Computed values

Sr2MgAg (P4mm)
functional: PBEsol
ΘD (elastic): 195.9 K

Ga1 Lu1 Nb2 O8 (Cm)
functional: SevenNet-l3i5 (machine-learned potential)
heat of formation: -2.64 eV/atom